Q: What does r2SCAN give for the (100) surface of Pt₂MgCa₂ (Immm) (8.6 Å film)?
A: The nearest-neighbor distance averaged over all atoms is 2.707 Å, the film thickness measured between the outermost atomic centers is 6.571 Å and the shortest nearest-neighbor distance is 2.579 Å.

Task: estimate the HSEsol result for a nitrogen-for-carbon substitution (next to 6 Ti) in AlW₂Ti₂C₃ (P6̄m2) (16.7% N).
Answer: average DOS within approximately ±0.4 eV of the Fermi level 0.408 states/eV per atom

Q: What does PBEsol give for a titanium-for-tantalum substitution (6-fold site) in AlTa₄C₃ MAX phase (4.17% Ti)?
A: The average DOS within approximately ±0.4 eV of the Fermi level is 0.292 states/eV per atom.

Q: What does HSE06 give for a neutral Ca-on-Pd antisite in Ca6Pd2Ge (P31m) (27-atom cell, from the pure elements) (remark: doubtful: it includes the strain energy of another functional's geometry)?
A: The defect formation enthalpy ΔHf is 3.50 eV.

Task: estimate the r²SCAN+rVV10 result for a neutral oxygen self-interstitial in Sr₃GeO (Imma) (30-atom cell).
Answer: calculated maximum gap around the Fermi energy 0.640 eV and calculated occupied-unoccupied gap 0.640 eV

Task: estimate the LDA result for Al substituting for Ge (site 3 of 3) in SnGe3O8 (Pmmm) (1 in 9) (remark: doubtful).
Answer: total magnetic moment per cell 0.002 μB and largest on-site spin moment 0.000 μB

Q: What does HISS give for a germanium-for-oxygen substitution (site 4 of 5) in monoclinic VInO₄ (C2/m) (1 in 16) (remark: doubtful: differences from other cells or methods may come from unequal k-meshes, smearings or other settings)?
A: The largest on-site spin moment is 0.792 μB.

Q: What does EAM (force field) give for the (100) surface of AgCu5 (Cmmm) (10.9 Å film)?
A: The γ_surf is 1.22 J m-2.

Q: What does SevenNet-0 (machine-learned potential) give for Y8O3N (C222)?
A: The Hill-averaged shear modulus GH is 34.31 GPa, the VRH-averaged elastic modulus E is 92.42 GPa, the maximum phonon frequency at Γ (simulation cell) is 425.7 cm-1, the excess enthalpy over a mechanical mixture of I41/amd Y₂O and I41/amd Y₂N is 7.680 meV per atom, the Poisson's ratio νH in the Hill approximation is 0.347 and the longitudinal wave speed cL in a polycrystal is 5.263 km/s.

Q: What does r2SCAN give for HfUCsTe₅ (Pmma)?
A: The average DOS within approximately ±0.4 eV of the Fermi level is 0.495 states/eV per atom, the spin polarization around the Fermi energy is 51.87 % and the largest on-site spin moment is 2.293 μB.

Task: estimate the r2SCAN result for a neutral oxygen interstitial in In₅Hf₄Mg (P4/mmm) (40-atom cell).
Answer: average DOS within approximately ±0.4 eV of the Fermi level 0.480 states/eV per atom

Task: estimate the PBEsol result for a zirconium-for-ruthenium substitution in RuO₂ (P4₂/mnm) (1 in 8).
Answer: ΔE_sub -5.89 eV

Q: What does LDA give for a neutral hydrogen interstitial in GeSi₁₃ (C2) (56-atom cell, Ge-rich) (remark: doubtful: it includes the strain energy of another functional's geometry)?
A: The defect formation enthalpy ΔHf is 1.13 eV.

Task: estimate the HSE06 result for an antimony-for-phosphorus substitution (2-fold site) in AlSiP₃ (Pnma) (1 in 24).
Answer: calculated maximum gap around the Fermi energy 0.703 eV and calculated occupied-unoccupied gap 0.703 eV

Task: estimate the r2SCAN result for RhTaSi (Pnma).
Answer: formation enthalpy -0.89 eV per atom

Task: estimate the HSE06 result for ZnSnS₂ (P6₃mc).
Answer: calculated band gap 0.98 eV